Relaxed structures from a DFT study of these cases:
- a Si dangling bond (backed by two Si and one O) with added H near the interface of Hf0.5Zr0.5O2/SiO2 on Si(001)
- a Si dangling bond (backed by two Si and one O) near the interface of Hf0.5Zr0.5O2/SiO2 on Si(001)

They can include metastable forms and reference structures, such as a clean host or a free molecule. Learned potentials proposed many of the starting structures, and made any amorphous part.

A periodic cell (H5Hf17O130Si122Zr16, charge -1), relaxed in r2SCAN:
290
Lattice="10.8885 0 0 0 10.8885 0 1.0861 -0.355 38.0228" pbc="T T T"
O 2.85 2.731 0.102
O 8.315 8.114 0.167
Si 4.026 3.858 0.294
Si 9.456 9.275 0.263
Si 1.593 1.736 0.416
Si 2.003 7.047 0.387
Si 4.102 9.384 0.411
Si 7.202 6.975 0.501
Si 7.495 1.805 0.575
Si 9.175 3.58 0.602
Si 0.237 8.147 1.533
Si 2.839 0.059 1.606
Si 8.474 0.026 1.709
Si 5.658 2.779 1.666
Si 3.016 5.457 1.734
Si 5.628 8.195 1.743
Si 0.106 2.781 1.847
Si 8.306 5.386 1.799
Si 4.238 1.401 3.006
Si 9.78 6.802 2.994
Si 1.536 9.531 2.974
Si 7.03 9.576 3.042
Si 1.575 4.133 3.103
Si 4.341 6.8 3.133
Si 9.785 1.303 3.177
Si 6.92 4.107 3.163
Si 5.634 0.044 4.371
Si 8.356 2.718 4.443
Si 0.222 5.506 4.429
Si 2.918 8.202 4.386
Si 8.388 8.161 4.37
Si 0.233 10.805 4.446
Si 2.824 2.642 4.462
Si 5.621 5.449 4.549
Si 6.979 1.376 5.784
Si 4.207 4.05 5.786
Si 9.722 4.143 5.772
Si 7.037 6.832 5.806
Si 1.57 6.858 5.785
Si 4.317 9.548 5.759
Si 9.722 9.497 5.778
Si 1.408 1.195 6.005
Si 8.374 0.017 7.106
H 0.463 0.285 7.071
Si 5.634 2.752 7.135
Si 2.922 5.485 7.131
Si 5.673 8.201 7.141
Si 3.017 -0.008 7.188
Si 11.066 2.823 7.16
Si 8.385 5.477 7.168
Si 0.212 8.185 7.157
Si 4.338 1.393 8.535
Si 9.732 1.383 8.465
Si 7 4.097 8.503
Si 1.562 4.163 8.507
Si 4.297 6.825 8.498
Si 9.753 6.832 8.537
Si 1.578 9.552 8.495
Si 7.036 9.572 8.503
Si 11.064 0.002 9.822
Si 2.953 2.799 9.835
Si 5.705 0.041 9.887
Si 8.342 2.712 9.854
Si 5.651 5.462 9.864
Si 11.099 5.473 9.906
Si 2.943 8.185 9.863
Si 8.377 8.203 9.882
Si 1.562 1.396 11.083
Si 9.678 4.097 11.198
Si 1.589 6.839 11.244
Si 6.994 6.836 11.225
Si 4.352 9.544 11.201
Si 7.03 1.379 11.307
Si 4.317 4.12 11.277
Si 9.718 9.566 11.275
Si 2.971 0.101 12.409
Si 11.062 2.676 12.443
Si 2.967 5.525 12.621
Si 8.343 5.48 12.581
Si 5.684 8.2 12.638
Si 11.113 8.199 12.596
Si 8.337 -0.017 12.711
Si 5.675 2.747 12.671
Si 1.531 4.054 13.731
Si 1.672 9.631 13.767
Si 4.28 1.327 13.944
Si 9.79 1.347 13.948
Si 9.734 6.834 13.944
Si 7.016 4.142 14.04
Si 4.259 6.935 14.059
Si 7.006 9.501 14.165
Si 2.627 2.529 15.082
Si 10.939 5.202 15.085
Si 0.564 0.208 15.187
Si 8.732 2.995 15.204
Si 3.284 8.79 15.235
Si 5.857 5.788 15.324
Si 5.098 10.417 15.255
Si 8.241 7.866 15.469
O 1.572 1.412 15.656
O 9.847 4.108 15.714
O 7.064 6.784 15.803
H 0.839 5.833 16.169
O 3.076 3.341 16.425
O 8.171 2.228 16.543
O 11.204 10.27 16.594
H 5.37 -0.038 16.658
O 5.114 5.427 16.737
O 2.496 8.666 16.711
O 8.914 8.13 16.963
Si 1.292 9.379 17.552
Si 7.862 2.753 18.036
Si 2.596 3.402 17.964
O 6.479 3.589 17.954
O 10.028 5.942 18
O 1.07 3.996 18.08
Si 5.306 4.684 18.144
Si 9.787 7.535 18.198
O 11.229 8.269 18.253
O 9.229 3.501 18.541
O 2.676 1.925 18.598
Si 10.509 4.525 18.64
O 3.821 4.237 18.66
O 1.977 10.275 18.72
O 7.46 1.537 19
O 5.919 5.625 19.319
Si 2.071 0.778 19.541
O 9.002 7.766 19.636
O 11.455 1.282 19.917
O 6.65 10.115 20.006
O 10.756 4.787 20.215
Si 7.528 0.581 20.283
O 9.12 0.27 20.473
Si 6.381 5.24 20.823
O 2.937 0.609 20.895
Si 10.386 1.046 21.078
O 7.837 4.603 21.09
Si 9.212 8.033 21.224
Hf 6.004 8.836 21.334
O 5.305 4.187 21.471
O 6.37 6.71 21.532
O 10.403 8.985 21.56
O 7.077 1.248 21.677
O 3.277 5.779 21.705
Zr 9.744 4.501 21.821
O 10.034 2.436 21.912
O 4.151 8.263 21.938
O 9.355 6.638 22.101
O 7.875 8.623 22.053
O 2.871 3.165 22.197
Si 3.911 4.385 22.231
O 1.556 7.692 22.195
O 11.031 0.304 22.373
Si 3.029 7.2 22.418
O 5.406 10.307 22.607
Hf 3.162 1.063 22.802
Zr 0.691 9.245 23.148
O 11.32 4.817 23.173
O 2.583 9.992 23.312
Zr 7.603 6.667 23.365
Hf 6.591 0.879 23.57
O 4.907 1.968 23.613
O 1.607 1.833 23.767
O 3.856 4.612 23.891
O 6.476 5.038 23.852
Hf 10.444 1.567 23.98
O 8.422 1.989 24.034
O 8.874 4.894 23.964
O 3.351 7.214 24.091
O 5.888 7.638 24.096
Hf 1.863 3.842 24.21
Zr 4.442 9.221 24.166
O 11.488 7.848 24.722
Zr 10.445 6.037 24.784
O 8.742 7.481 24.839
O 10.632 10.65 24.792
O 6.266 10.17 24.92
Hf 5.049 5.948 25.026
O 3.729 0.34 25.113
Zr 7.529 3.637 25.062
O 11.001 3.095 25.297
O 1.41 5.487 25.508
O 6.591 1.697 25.582
Zr 4.551 2.225 25.788
O 2.71 3.03 25.951
O 5.6 4.046 25.968
Hf 2.162 7.329 26.067
O 3.72 8.774 26.088
O 6.721 6.285 26.36
O 3.781 6.053 26.563
O 8.635 9.757 26.588
O 9.797 6.003 26.664
Zr 6.832 -0.241 26.809
Hf 8.313 7.593 26.843
Hf 10.538 10.451 26.841
O 1.469 0.795 26.913
O 1.275 9.13 26.931
O 8.009 3.757 26.967
Zr 3.033 10.48 26.972
O 9.941 1.48 27.109
Hf 0.931 2.733 27.204
O 4.728 0.882 27.404
O 6.521 8.801 27.622
Zr 6.504 4.931 27.942
O 1.899 6.878 28.104
O 9.962 7.928 28.113
O 7.298 1.141 28.243
O 10.4 3.931 28.263
O 2.247 3.762 28.388
Hf 8.888 2.514 28.463
O 4.909 3.648 28.475
Zr 3.359 5.472 28.558
O 8.027 6.182 28.608
Hf 9.959 5.866 28.833
O 5.217 6.402 28.918
O 10.611 10.342 28.932
O 2.776 9.712 28.958
Zr 11.713 8.518 29.062
Zr 5.618 1.883 29.272
O 0.907 1.87 29.422
O 7.298 3.473 29.471
Hf 5.776 8.331 29.461
O 5.422 10.473 29.721
O 3.731 1.501 29.95
O 11.08 6.927 30.2
Hf 2.349 2.954 30.281
O 9.257 1.885 30.352
O 2.914 5.086 30.449
O 7.38 8.193 30.455
Hf 3.62 10.364 30.6
Zr 10.885 0.492 30.673
O 9.543 4.686 30.798
O 4.417 8.471 30.967
O 0.895 9.364 30.981
O 5.829 2.531 31.322
Zr 7.914 3.259 31.495
O 1.972 0.865 31.675
O 1.035 3.684 31.715
Si 10.567 4.51 32.028
Si 7.709 8.41 32.022
O 7.071 4.97 32.147
O 3.48 3.356 32.158
Hf 11.162 7.866 32.239
O 2.393 7.216 32.334
O 9.171 7.852 32.282
O 9.875 0.123 32.387
O 7.465 9.963 32.374
Si 4.825 2.603 32.608
Zr 2.508 5.177 32.564
O 7.779 1.707 32.709
O 11.217 5.815 32.71
O 3.212 9.84 32.767
O 6.5 7.613 32.855
Si 8.392 0.253 33.018
O 4.279 1.108 32.969
O 4.73 5.958 33.039
Hf 4.054 7.957 33.043
Si 2.758 0.481 33.073
O 9.744 3.601 33.13
Si 6.377 5.959 33.189
O 5.432 3.333 33.931
O 11.191 8.729 34.014
O 1.928 0.783 34.386
O 2.432 5.223 34.515
O 8.225 0.069 34.633
O 7.187 5.842 34.594
Si 9.972 3.442 34.801
O 3.405 7.636 34.892
O 11.499 2.883 35.121
O 8.77 2.513 35.307
O 9.634 4.919 35.346
O 9.254 7.473 35.311
O 3.472 2.559 35.386
Si 1.948 1.96 35.521
Si 5.099 2.818 35.468
Si 2.438 6.479 35.545
Si 10.745 8.154 35.453
Si 7.79 1.254 35.649
O 6.179 1.583 35.596
Si 8.486 6.067 35.565
O 11.815 6.995 35.809
O 5.433 3.827 36.699
O 10.798 9.243 36.678
O 1.86 1.276 36.98
O 2.873 5.902 36.991
O 8.146 0.805 37.141
O 7.869 5.999 37.058
H 5.838 9.581 37.212
H 10.719 3.643 37.281
O 4.101 7.896 37.952

A periodic cell (H5Hf17O130Si122Zr16, net moment 1 μB), relaxed in r2SCAN:
290
Lattice="10.8885 0 0 0 10.8885 0 1.0861 -0.355 38.0228" pbc="T T T"
O 2.862 2.742 0.136
O 8.332 8.127 0.193
Si 4.04 3.869 0.282
Si 9.474 9.285 0.258
Si 1.601 1.743 0.412
Si 2.019 7.064 0.38
Si 4.12 9.402 0.419
Si 7.217 6.983 0.495
Si 7.521 1.815 0.569
Si 9.195 3.595 0.602
Si 0.256 8.167 1.54
Si 2.839 0.066 1.611
Si 8.499 0.037 1.713
Si 5.684 2.8 1.651
Si 3.043 5.476 1.721
Si 5.652 8.21 1.742
Si 0.114 2.777 1.849
Si 8.324 5.402 1.799
Si 4.281 1.395 2.973
Si 9.799 6.816 2.999
Si 1.544 9.547 3
Si 7.053 9.589 3.047
Si 1.572 4.169 3.067
Si 4.36 6.819 3.127
Si 9.797 1.312 3.196
Si 6.939 4.121 3.159
Si 5.642 0.044 4.375
Si 8.359 2.722 4.442
Si 2.94 2.755 4.377
Si 0.228 5.504 4.433
Si 2.928 8.201 4.385
Si 8.425 8.19 4.38
Si 0.27 -0.035 4.496
Si 5.661 5.485 4.538
Si 1.618 1.389 5.793
Si 6.987 1.377 5.78
Si 4.265 4.096 5.804
Si 9.743 4.115 5.774
Si 1.585 6.85 5.778
Si 7.074 6.857 5.811
Si 9.758 9.52 5.816
Si 4.306 9.555 5.758
Si 8.371 0.028 7.124
Si 5.652 2.749 7.139
Si 0.228 2.76 7.131
Si 2.925 5.486 7.137
Si 5.68 8.211 7.148
Si 2.987 0.044 7.154
Si 8.41 5.475 7.174
Si 0.242 8.171 7.17
Si 4.334 1.399 8.531
Si 9.694 1.438 8.473
Si 1.573 4.135 8.5
Si 7.001 4.111 8.504
Si 4.31 6.821 8.497
Si 1.65 9.52 8.489
Si 7.046 9.567 8.521
Si 9.763 6.833 8.554
H 10.165 9.807 8.749
Si 2.95 2.783 9.84
Si 10.946 10.79 9.766
Si 5.701 0.037 9.882
Si 8.335 2.747 9.87
Si 5.642 5.452 9.873
Si 11.104 5.454 9.898
Si 2.982 8.179 9.88
Si 8.368 8.185 9.909
Si 1.55 1.356 11.052
Si 9.685 4.1 11.215
Si 1.587 6.832 11.233
Si 6.984 6.814 11.241
Si 4.37 9.542 11.218
Si 7.031 1.371 11.304
Si 4.311 4.105 11.284
Si 9.674 9.53 11.343
Si 2.954 0.077 12.404
Si 11.046 2.633 12.426
Si 2.959 5.515 12.62
Si 8.336 5.464 12.602
Si 11.11 8.172 12.614
Si 8.31 -0.028 12.744
Si 5.673 2.733 12.674
Si 5.682 8.184 12.656
Si 1.521 4.024 13.707
Si 1.665 9.61 13.772
Si 4.269 1.31 13.936
Si 9.782 1.328 13.955
Si 9.73 6.814 13.962
Si 7.008 4.121 14.057
Si 4.248 6.92 14.067
Si 6.988 9.486 14.192
Si 2.621 2.517 15.079
Si 10.938 5.172 15.084
Si 0.556 0.187 15.192
Si 8.726 2.97 15.218
Si 3.272 8.772 15.247
Si 5.844 5.771 15.336
Si 5.077 10.405 15.264
Si 8.236 7.851 15.486
O 1.566 1.394 15.635
O 9.845 4.084 15.709
O 7.058 6.766 15.793
H 0.867 5.79 16.152
O 3.058 3.336 16.414
O 8.179 2.193 16.549
O 11.2 10.253 16.594
H 5.341 -0.033 16.662
O 5.093 5.428 16.742
O 2.483 8.648 16.713
O 8.907 8.116 16.97
Si 1.284 9.365 17.565
O 6.483 3.591 17.901
Si 7.856 2.742 18.039
Si 2.589 3.386 17.963
O 10.028 5.927 17.984
O 1.065 3.984 18.076
Si 5.304 4.67 18.145
Si 9.782 7.515 18.209
O 11.221 8.253 18.253
O 9.225 3.49 18.531
O 2.668 1.902 18.576
Si 10.505 4.514 18.645
O 3.822 4.211 18.652
O 1.972 10.262 18.723
O 7.426 1.546 19.01
O 5.922 5.601 19.317
Si 2.07 0.769 19.546
O 8.996 7.745 19.638
O 11.456 1.278 19.917
O 6.646 10.109 20.004
O 10.748 4.785 20.214
Si 7.521 0.576 20.286
O 9.118 0.276 20.446
Si 6.38 5.233 20.829
O 2.941 0.607 20.893
Si 10.38 1.044 21.075
O 7.836 4.594 21.089
Si 9.209 8.026 21.228
Hf 5.999 8.835 21.341
O 5.303 4.181 21.473
O 6.368 6.707 21.527
O 10.403 8.981 21.545
O 7.083 1.235 21.685
O 3.276 5.774 21.706
Zr 9.74 4.497 21.83
O 10.029 2.434 21.905
O 4.146 8.259 21.933
O 9.353 6.634 22.105
O 7.874 8.621 22.053
O 2.869 3.159 22.197
Si 3.909 4.38 22.235
O 1.552 7.687 22.192
O 11.015 0.298 22.371
Si 3.025 7.196 22.417
O 5.399 10.306 22.61
Hf 3.162 1.06 22.806
Zr 0.686 9.24 23.143
O 11.317 4.814 23.173
O 2.576 9.989 23.308
Zr 7.6 6.667 23.369
Hf 6.589 0.875 23.577
O 4.906 1.967 23.615
O 1.601 1.829 23.763
O 3.853 4.608 23.895
O 6.473 5.038 23.854
Hf 10.439 1.563 23.98
O 8.419 1.989 24.036
O 8.871 4.891 23.963
O 3.347 7.211 24.09
O 5.883 7.637 24.091
Hf 1.859 3.838 24.211
Zr 4.435 9.219 24.167
O 11.484 7.845 24.72
Zr 10.442 6.035 24.785
O 8.739 7.48 24.84
O 10.63 10.648 24.793
O 6.258 10.167 24.925
Hf 5.045 5.947 25.027
O 3.722 0.339 25.109
Zr 7.525 3.636 25.064
O 10.998 3.093 25.297
O 1.406 5.484 25.509
O 6.588 1.695 25.586
Zr 4.547 2.226 25.788
O 2.705 3.028 25.952
O 5.596 4.046 25.971
Hf 2.156 7.328 26.066
O 3.715 8.773 26.087
O 6.717 6.285 26.362
O 3.777 6.053 26.566
O 8.631 9.758 26.589
O 9.794 6.003 26.666
Zr 6.828 -0.243 26.813
Hf 8.31 7.594 26.844
Hf 10.534 10.451 26.841
O 1.465 0.796 26.918
O 1.271 9.13 26.93
O 8.005 3.756 26.97
Zr 3.029 10.481 26.969
O 9.938 1.481 27.111
Hf 0.927 2.734 27.203
O 4.722 0.884 27.404
O 6.522 8.797 27.625
Zr 6.5 4.932 27.944
O 1.889 6.875 28.105
O 9.96 7.928 28.114
O 7.294 1.14 28.246
O 10.397 3.931 28.267
O 2.244 3.762 28.392
Hf 8.884 2.515 28.462
O 4.905 3.649 28.481
Zr 3.354 5.474 28.558
O 8.025 6.182 28.611
Hf 9.957 5.868 28.831
O 5.213 6.403 28.922
O 10.609 10.342 28.935
O 2.774 9.707 28.955
Zr 11.711 8.52 29.059
Zr 5.614 1.883 29.27
O 0.906 1.871 29.43
O 7.295 3.474 29.475
Hf 5.779 8.33 29.463
O 5.416 10.467 29.718
O 3.731 1.499 29.959
O 11.074 6.932 30.207
Hf 2.35 2.955 30.282
O 9.252 1.884 30.356
O 2.911 5.09 30.454
O 7.384 8.201 30.461
Hf 3.614 10.36 30.595
Zr 10.884 0.493 30.672
O 9.543 4.684 30.807
O 4.418 8.47 30.973
O 0.904 9.366 30.982
O 5.835 2.522 31.327
Zr 7.915 3.257 31.492
O 1.974 0.867 31.683
O 1.041 3.686 31.723
Si 10.572 4.513 32.032
Si 7.711 8.418 32.027
O 3.487 3.36 32.162
O 7.077 4.969 32.157
Hf 11.164 7.867 32.231
O 2.396 7.218 32.341
O 9.173 7.862 32.295
O 9.879 0.124 32.393
O 7.464 9.97 32.387
Si 4.829 2.602 32.608
Zr 2.511 5.18 32.561
O 7.787 1.717 32.729
O 11.22 5.818 32.715
O 3.217 9.843 32.775
O 6.504 7.617 32.86
Si 8.398 0.258 33.022
O 4.28 1.115 32.991
O 4.735 5.96 33.049
Hf 4.061 7.961 33.038
Si 2.762 0.482 33.075
O 9.756 3.603 33.143
Si 6.382 5.964 33.191
O 5.44 3.333 33.933
O 11.205 8.729 34.016
O 1.935 0.787 34.395
O 2.434 5.225 34.523
O 8.239 0.073 34.643
O 7.196 5.849 34.6
Si 9.984 3.449 34.803
O 3.414 7.644 34.901
O 11.51 2.892 35.142
O 8.79 2.52 35.334
O 9.265 7.481 35.329
O 3.484 2.561 35.41
O 9.645 4.924 35.362
Si 1.958 1.966 35.52
Si 5.111 2.82 35.462
Si 2.446 6.486 35.539
Si 10.759 8.159 35.45
O 6.196 1.593 35.618
Si 8.497 6.073 35.56
Si 7.807 1.26 35.651
O 11.827 7.005 35.834
O 5.44 3.834 36.699
O 10.81 9.253 36.682
O 1.87 1.282 36.988
O 2.884 5.915 36.997
O 8.162 0.806 37.15
O 7.881 6.008 37.063
H 5.855 9.619 37.231
H 10.765 3.662 37.294
O 4.126 7.91 37.965

A periodic cell (H5Hf17O130Si122Zr16, net moment 1 μB), relaxed in r2SCAN:
290
Lattice="10.8885 0 0 0 10.8885 0 1.0861 -0.355 38.0228" pbc="T T T"
O 2.862 2.725 0.133
O 8.323 8.11 0.192
Si 4.04 3.852 0.277
Si 9.47 9.263 0.255
Si 1.598 1.729 0.405
Si 2.018 7.047 0.367
Si 4.115 9.386 0.406
Si 7.21 6.965 0.492
Si 7.521 1.796 0.555
Si 9.192 3.578 0.59
Si 0.252 8.136 1.535
Si 2.834 0.049 1.601
Si 5.69 2.78 1.645
Si 8.493 0.018 1.701
Si 3.042 5.463 1.71
Si 5.642 8.193 1.736
Si 0.11 2.766 1.843
Si 8.319 5.379 1.794
Si 4.286 1.372 2.958
Si 9.793 6.786 2.999
Si 1.541 9.523 2.984
Si 7.044 9.573 3.038
Si 1.567 4.165 3.055
Si 4.352 6.801 3.123
Si 9.787 1.296 3.181
Si 6.94 4.102 3.161
Si 2.946 2.749 4.344
Si 5.637 0.024 4.374
Si 8.364 2.701 4.449
Si 0.225 5.479 4.449
Si 2.922 8.188 4.379
Si 8.412 8.164 4.366
Si 5.654 5.465 4.533
Si 0.255 10.827 4.469
Si 1.645 1.346 5.721
Si 6.976 1.365 5.779
Si 4.252 4.084 5.799
Si 9.755 4.075 5.79
Si 7.078 6.823 5.804
Si 1.571 6.855 5.779
Si 4.308 9.526 5.758
Si 9.737 9.502 5.795
Si 2.964 0.013 7.134
Si 8.345 -0.007 7.109
Si 5.633 2.734 7.14
Si 2.917 5.491 7.129
Si 5.678 8.179 7.138
Si 0.317 2.629 7.246
Si 8.411 5.436 7.174
Si 0.206 8.166 7.166
H 1.276 1.638 8.089
Si 4.293 1.395 8.52
Si 9.649 1.353 8.511
Si 6.983 4.098 8.504
Si 1.574 4.181 8.526
Si 4.29 6.826 8.5
Si 9.734 6.827 8.544
Si 1.559 9.556 8.494
Si 7.014 9.555 8.514
Si 11.029 -0.01 9.843
Si 5.675 0.042 9.87
Si 8.312 2.726 9.873
Si 2.948 2.812 9.852
Si 5.636 5.461 9.873
Si 11.082 5.478 9.906
Si 2.936 8.201 9.856
Si 8.357 8.191 9.891
Si 1.545 1.398 11.076
Si 9.674 4.095 11.208
Si 1.58 6.844 11.236
Si 6.981 6.827 11.235
Si 4.34 9.55 11.204
Si 7.006 1.367 11.306
Si 4.318 4.113 11.294
Si 9.701 9.54 11.289
Si 2.952 0.101 12.408
Si 11.051 2.667 12.45
Si 2.96 5.528 12.617
Si 8.33 5.47 12.592
Si 5.669 8.196 12.641
Si 11.103 8.184 12.606
Si 8.32 -0.029 12.71
Si 5.67 2.74 12.686
Si 1.521 4.056 13.725
Si 1.659 9.627 13.766
Si 4.263 1.321 13.946
Si 9.772 1.337 13.946
Si 9.723 6.823 13.953
Si 7.007 4.133 14.056
Si 4.244 6.933 14.061
Si 6.99 9.496 14.17
Si 2.613 2.531 15.082
Si 10.933 5.194 15.093
Si 0.547 0.201 15.187
Si 8.723 2.98 15.215
Si 3.269 8.786 15.238
Si 5.838 5.782 15.331
Si 5.083 10.414 15.258
Si 8.229 7.861 15.475
O 1.55 1.413 15.633
O 9.846 4.09 15.705
O 7.048 6.781 15.789
H 0.841 5.826 16.168
O 3.057 3.342 16.419
O 8.172 2.204 16.546
O 11.193 10.263 16.588
H 5.357 -0.039 16.658
O 5.089 5.435 16.738
O 2.479 8.66 16.704
O 8.903 8.124 16.959
Si 1.278 9.373 17.556
O 6.474 3.594 17.903
Si 7.849 2.749 18.036
Si 2.583 3.395 17.966
O 10.017 5.934 17.984
O 1.058 3.993 18.073
Si 5.297 4.678 18.141
Si 9.775 7.524 18.201
O 11.216 8.259 18.244
O 9.218 3.497 18.529
O 2.662 1.912 18.581
Si 10.497 4.521 18.642
O 3.815 4.223 18.653
O 1.967 10.27 18.714
O 7.423 1.549 19.005
O 5.918 5.61 19.312
Si 2.063 0.773 19.542
O 8.988 7.756 19.63
O 11.447 1.279 19.912
O 6.637 10.112 19.997
O 10.743 4.789 20.211
Si 7.513 0.579 20.28
O 9.109 0.276 20.444
Si 6.374 5.235 20.823
O 2.933 0.606 20.889
Si 10.372 1.044 21.07
O 7.829 4.596 21.083
Si 9.202 8.029 21.221
Hf 5.992 8.836 21.333
O 5.296 4.182 21.466
O 6.362 6.708 21.524
O 10.397 8.982 21.54
O 7.074 1.238 21.679
O 3.269 5.774 21.699
Zr 9.733 4.497 21.824
O 10.023 2.434 21.901
O 4.141 8.259 21.929
O 7.866 8.623 22.047
O 9.345 6.635 22.096
O 2.864 3.159 22.192
Si 3.902 4.38 22.227
O 1.546 7.687 22.186
O 11.009 0.298 22.365
Si 3.019 7.195 22.411
O 5.392 10.306 22.604
Hf 3.156 1.059 22.801
Zr 0.68 9.239 23.137
O 11.311 4.814 23.167
O 2.569 9.988 23.304
Zr 7.594 6.666 23.362
Hf 6.583 0.874 23.571
O 4.9 1.967 23.611
O 1.595 1.828 23.758
O 6.468 5.037 23.847
O 3.847 4.608 23.887
Hf 10.434 1.562 23.973
O 8.413 1.988 24.03
O 8.866 4.891 23.956
O 3.341 7.21 24.084
O 5.877 7.635 24.088
Hf 1.854 3.837 24.204
Zr 4.43 9.216 24.16
O 11.478 7.843 24.714
Zr 10.437 6.032 24.779
O 8.734 7.478 24.834
O 10.624 10.647 24.786
O 6.253 10.165 24.918
Hf 5.039 5.945 25.02
O 3.717 0.337 25.104
Zr 7.52 3.634 25.057
O 10.992 3.092 25.291
O 1.401 5.482 25.503
O 6.583 1.692 25.58
Zr 4.543 2.224 25.784
O 2.7 3.026 25.945
O 5.591 4.043 25.964
Hf 2.151 7.325 26.059
O 3.71 8.77 26.081
O 6.713 6.281 26.356
O 3.772 6.05 26.559
O 8.627 9.753 26.583
O 9.788 5.998 26.66
Zr 6.823 -0.248 26.805
Hf 8.304 7.59 26.838
Hf 10.529 10.448 26.833
O 1.46 0.793 26.911
O 1.265 9.126 26.924
O 7.999 3.752 26.964
Zr 3.024 10.477 26.963
O 9.933 1.477 27.104
Hf 0.921 2.731 27.195
O 4.718 0.878 27.399
O 6.517 8.793 27.618
Zr 6.495 4.927 27.936
O 1.885 6.871 28.098
O 9.954 7.922 28.109
O 7.29 1.135 28.239
O 10.392 3.926 28.261
O 2.239 3.758 28.384
Hf 8.879 2.51 28.455
O 4.9 3.641 28.471
Zr 3.348 5.47 28.549
O 8.019 6.176 28.605
Hf 9.951 5.862 28.825
O 5.207 6.397 28.915
O 2.769 9.702 28.949
O 10.604 10.337 28.928
Zr 11.706 8.514 29.052
Zr 5.61 1.877 29.263
O 0.901 1.865 29.424
O 7.289 3.468 29.468
Hf 5.774 8.324 29.455
O 5.412 10.46 29.712
O 3.726 1.492 29.952
O 11.069 6.926 30.201
O 9.247 1.878 30.349
Hf 2.346 2.949 30.273
O 2.908 5.084 30.446
O 7.378 8.189 30.453
Hf 3.61 10.353 30.589
Zr 10.879 0.487 30.664
O 9.537 4.678 30.801
O 4.414 8.463 30.967
O 0.898 9.36 30.975
O 5.83 2.516 31.32
Zr 7.91 3.25 31.485
O 1.969 0.86 31.677
O 1.036 3.68 31.714
Si 10.567 4.505 32.025
Si 7.705 8.41 32.019
O 3.482 3.353 32.154
O 7.073 4.962 32.152
Hf 11.158 7.86 32.224
O 2.39 7.211 32.333
O 9.167 7.856 32.289
O 9.873 0.116 32.385
O 7.458 9.963 32.374
Zr 2.506 5.173 32.55
Si 4.824 2.595 32.6
O 7.782 1.709 32.722
O 11.215 5.811 32.708
O 3.213 9.835 32.769
O 6.499 7.61 32.855
Si 8.392 0.25 33.011
O 4.275 1.108 32.985
O 4.73 5.952 33.041
Hf 4.056 7.953 33.03
Si 2.757 0.474 33.069
O 9.753 3.594 33.136
Si 6.377 5.956 33.184
O 5.434 3.326 33.927
O 11.2 8.716 34.012
O 1.931 0.777 34.389
O 2.43 5.211 34.512
O 8.233 0.06 34.631
O 7.188 5.84 34.595
Si 9.979 3.437 34.795
O 3.408 7.631 34.893
O 11.505 2.881 35.137
O 8.787 2.506 35.325
O 9.26 7.467 35.326
O 3.48 2.551 35.407
O 9.637 4.91 35.356
Si 10.755 8.143 35.445
Si 1.954 1.957 35.514
Si 5.107 2.809 35.455
Si 2.442 6.471 35.529
Si 7.801 1.246 35.639
O 6.19 1.581 35.606
Si 8.49 6.06 35.555
O 11.822 6.987 35.825
O 5.439 3.819 36.695
O 10.809 9.232 36.681
O 1.865 1.273 36.982
O 2.882 5.897 36.985
O 8.155 0.79 37.138
O 7.875 5.991 37.059
H 5.854 9.601 37.22
H 10.764 3.653 37.286
O 4.116 7.898 37.95
